SrMoON2 (P2_1/c, monoclinic); r2SCAN+SOC; valence-band spin splitting Δ_v: 0.00 meV; VB spin-splitting coefficient α: 0.00 eV Å; conduction-band spin splitting Δ_c: 0.00 meV; spin-splitting strength α in the conduction band: 0.00 eV Å
Cs2Pb2Br5F (Amm2); r2SCAN+SOC; valence-band spin splitting Δ_v: 10 meV; VB spin-splitting coefficient α: 0.43 eV Å; conduction-band spin splitting Δ_c: 40 meV; spin-splitting strength α in the conduction band: 0.53 eV Å
Cs3B3O4(OH)4·2H2O (Cmc2_1, orthorhombic); r2SCAN+SOC; valence-band spin splitting Δ_v: 0.00 meV; conduction-band spin splitting Δ_c: 0.00 meV
PbSCl (C2/m, monoclinic); r2SCAN+SOC; valence-band spin splitting Δ_v: 0.00 meV; VB spin-splitting coefficient α: 0.00 eV Å; conduction-band spin splitting Δ_c: 0.00 meV; spin-splitting strength α in the conduction band: 0.00 eV Å